Calculated properties

Calculations on the neutral Ni vacancy in CeNiB₄ (I4/mmm) (24-atom simulation cell) with r2SCAN yield a mean outward relaxation of the nearest neighbours around the defect of 0.036 Å and a maximum atomic displacement in the host lattice of 0.096 Å. With PBEsol, we obtain for the (010) surface plane of In₃NAsSb (Cm) (6.1 Å thin film) a surface energy of 0.54 J m⁻².